Computed values

A vacant oxygen site complexed with a zirconium-for-silicon substitution in quartz (SiO2) in P3_221, #154 (lowest-energy configuration for each charge state) was studied in DD-r2SCAN (remark: not checked against measurements), where its (0/-) defect level above the top of the valence band equals 8.45 eV, its pressure dependence of the (0/-1) level above E_V, d(E_T − E_V)/dP equals 15 meV/GPa and its d[E_C − ε(0/-1)]/dP equals 114 meV/GPa.
Hydrogen at an interstitial site complexed with a titanium-for-silicon substitution in 4H-SiC (at a cubic (k) Si lattice site, total spin moment 0 μB in the +1 charge state and 1 μB in the 0 charge state) was studied in DD-r2SCAN (remark: one charge is never the lowest (negative U)), where its (+/0) defect level above the top of the valence band equals 2.24 eV and its (+/0) defect level below the bottom of the conduction band equals 1.27 eV.
Within r2SCAN with HSE06 band edges, a niobium-for-gallium substitution in zinc-blende GaP (remark: less sure for a partly filled d or f shell) is found to have a (+/0) defect level above the top of the valence band of 0.55 eV, a (+/0) defect level below the bottom of the conduction band of 1.71 eV, a (0/-) defect level above the top of the valence band of 2.13 eV and a (0/-) defect level below the bottom of the conduction band of 0.13 eV.
A vacant aluminum site complexed with a sulfur-for-nitrogen substitution in wurtzite AlN (spin magnetic moments of 3 and 2 μB in charge states +1 and 0, respectively) was studied in HISS (remark: the spin is unsure; this method missed its lab check), where its (+/0) defect level above the top of the valence band equals 2.08 eV and its (+/0) defect level below the bottom of the conduction band equals 4.54 eV.
An oxygen self-interstitial in polar orthorhombic HfO2 in Pca2_1, #29 (spin state with total moment 0 μB for defect charge +2 and 1 μB for defect charge +1, metastable form of the defect at charge +2) was studied in r²SCAN (remark: one charge is never the lowest (negative U); one charge would lose its carrier to a band; the host itself traps this carrier about as well; this method missed its lab check), where its (2+/+) defect level above the top of the valence band equals -0.56 eV and its (2+/+) defect level below the bottom of the conduction band equals 5.50 eV.
Within r2SCAN with HSE06 band edges, nitrogen at an interstitial site in cubic Sc2O3 (remark: a lower state may be missing; a charge may not be stable; the host's gap may be too narrow) is found to have a (2+/+) defect level above the top of the valence band of 1.86 eV, a (2+/+) defect level below the bottom of the conduction band of 3.83 eV, a (+/0) defect level above the top of the valence band of 1.99 eV and a (+/0) defect level below the bottom of the conduction band of 3.70 eV.
A vacant oxygen site complexed with a hafnium-for-aluminum substitution in theta-Al2O3 (lowest-energy configuration for each charge state) was studied in DD-r2SCAN (remark: not checked against measurements), where its (0/-) defect level above the top of the valence band equals 7.02 eV, its pressure dependence of the (0/-1) level above E_V, d(E_T − E_V)/dP equals 10 meV/GPa and its d[E_C − ε(0/-1)]/dP equals 35 meV/GPa.
A vacant oxygen site complexed with a magnesium-for-hafnium substitution in HfZrO4 in Pc, #7 (O site, 2 Hf + 2 Zr neighbours at a mean 2.19 Å, net moment 1 μB at charge -1 and 0 μB at charge -2, metastable form at charge -1) was studied in HSE, where its (-/2-) defect level above the top of the valence band equals 4.34 eV and its (-/2-) defect level below the bottom of the conduction band equals 1.28 eV.
Nickel at an interstitial site in YAG (Y3Al5O12) in Ia-3d, #230 was studied in G0W0@r2SCAN + r2SCAN relaxation energies (remark: a lower state may be missing; less sure for a partly filled d or f shell; the host's gap may be too narrow; not converged with the cell's size; not checked against measurements), where its (+/0) defect level above the top of the valence band equals 4.90 eV.
Within r2SCAN+rVV10 with HSE06 band edges, a silicon-for-tellurium substitution in Mg3CdTe4 in P-43m, #215 (ordered phase of the alloy) (remark: spin-orbit coupling matters here, and is left out; a charge may not be stable; an unsure finite-size correction; the host's gap may be too narrow) is found to have a (4+/2+) defect level above the top of the valence band of 0.22 eV and a (4+/2+) defect level below the bottom of the conduction band of 2.54 eV.
Within HSE, a gold-for-tantalum substitution in ferroelectric LiTaO3 in R3c, #161 (remark: spin-orbit coupling matters here, and is left out; less sure for a partly filled d or f shell; a charge may not be stable; the host's gap is unsure) is found to have a (+/0) defect level above the top of the valence band of 0.91 eV, a (+/0) defect level below the bottom of the conduction band of 4.52 eV, a (0/-) defect level above the top of the valence band of 2.65 eV, a (0/-) defect level below the bottom of the conduction band of 2.78 eV, a (-/2-) defect level above the top of the valence band of 2.66 eV and a (-/2-) defect level below the bottom of the conduction band of 2.76 eV.
Sn interstitial in a-SiBCN with 8% H (ensemble mean over amorphous models, lowest-energy site in each) was studied in r2SCAN+rVV10 on r2SCAN geometries (remark: not checked against measurements; the glass is a bond-switching model; the guest binds to a flaw of the glass in some cells; a charge between them is left out, as it didn't stay on the guest), where its (2+/0) defect level above the top of the valence band equals 0.46 eV.
Sc on Zr's site in monoclinic ZrO2 in P21/c was studied in r2SCAN with HSE06 band edges (remark: less sure for a partly filled d or f shell; the host's gap may be too narrow; this method missed its lab check), where its (+/-) defect level above the top of the valence band equals 0.88 eV and its (+/-) defect level below the bottom of the conduction band equals 4.33 eV.
Ruthenium at an interstitial site in rhombohedral LaAlO3 in R-3c, #167 was studied in DD-RSH-CAM (remark: a lower state may be missing; less sure for a partly filled d or f shell; r2SCAN misplaces the host's 4f levels; the host's gap may be too wide; this method missed its lab check), where its (+/0) defect level above the top of the valence band equals 3.77 eV and its (+/0) defect level below the bottom of the conduction band equals 2.65 eV.
Within DD-RSH-CAM, a niobium-for-arsenic substitution in monoclinic As2Te3 (Wyckoff position 4i, 6-fold coordinated by Te, average bond length 2.87 Å) (remark: spin-orbit coupling matters here, and is left out; less sure for a partly filled d or f shell; a charge may not be stable; this method missed its lab check) is found to have a (2+/+) defect level above the top of the valence band of 0.19 eV and a (2+/+) defect level below the bottom of the conduction band of 0.41 eV.
Ta on Mg's site in MgZn3Se4 in P-43m (an ordered alloy) was studied in G0W0@r2SCAN + r2SCAN relaxation energies (remark: spin-orbit coupling matters here, and is left out; less sure for a partly filled d or f shell; an unsure finite-size correction; the host's gap may be too narrow; not converged with the cell's size; not checked against measurements), where its (3+/2+) defect level above the top of the valence band equals 0.97 eV.
A zinc-for-germanium substitution in rutile GeO2 (spin magnetic moments of 3 and 2 μB in charge states +1 and 0, respectively) was studied in HSE, where its (+/0) defect level above the top of the valence band equals 0.08 eV and its (+/0) defect level below the bottom of the conduction band equals 3.69 eV.
Within DD-r2SCAN, a vanadium-for-magnesium substitution in rock-salt MgO (spin magnetic moments of 0 and 1 μB in charge states +3 and +2, respectively) is found to have a (3+/2+) defect level above the top of the valence band of 0.93 eV and a (3+/2+) defect level below the bottom of the conduction band of 7.69 eV.
Measurements on Si (Fd-3m) find a defect level below the conduction band of 0.07 eV (for Tc, acceptor). Technetium on a lattice site in diamond cubic Si in Fd-3m, #227 (spin magnetic moments of 1 and 0 μB in charge states 0 and -1, respectively) was studied in HSE, where its (0/-) defect level above the top of the valence band equals 0.47 eV and its (0/-) defect level below the bottom of the conduction band equals 0.67 eV.
Within DD-RSH-CAM, a sodium-for-molybdenum substitution in 3R-MoS2 in R3m, #160 is found to have a (0/-) defect level above the top of the valence band of 0.09 eV.
Within HSE, a niobium-for-aluminum substitution in Al7BN8 in Cm, #8 (atomically ordered alloy, substitution at the 4b Wyckoff site, 4 neighbouring N atoms, average site–N distance 1.90 Å) (remark: less sure for a partly filled d or f shell; the carriers may be the host's own; a charge may not be stable; the host's gap may be too narrow) is found to have a (-/2-) defect level above the top of the valence band of 4.55 eV and a (-/2-) defect level below the bottom of the conduction band of 0.50 eV.
A lithium-for-gallium substitution complexed with a calcium-for-gallium substitution in monoclinic Ga2O3 (lowest-energy configuration for each charge state) was studied in DD-r2SCAN (remark: not checked against measurements), where its (-/2-) defect level above the top of the valence band equals 2.61 eV, its pressure dependence of the (-1/-2) level above E_V, d(E_T − E_V)/dP equals 13 meV/GPa and its d[E_C − ε(-1/-2)]/dP equals 32 meV/GPa.
Fluorine at an interstitial site complexed with a tungsten-for-indium substitution in InGaZnO4 in P2/m, #10 (cation-ordered structure, In site coordinated by 6 O, average distance 2.19 Å, total magnetic moment 0 μB for q = +2 and 1 μB for q = +1, metastable configuration for q = +1) was studied in HISS (remark: this method missed its lab check), where its (2+/+) defect level above the top of the valence band equals 2.74 eV and its (2+/+) defect level below the bottom of the conduction band equals 1.31 eV.
Within DD-PBE0 on r2SCAN geometries, an interstitial Tl atom in fluorinated silicate glass (SiOF) containing 7% F (ensemble mean over amorphous models, lowest-energy site in each) (remark: not checked against measurements; the glass is a bond-switching model) is found to have a (+/0) defect level above the top of the valence band of 8.23 eV.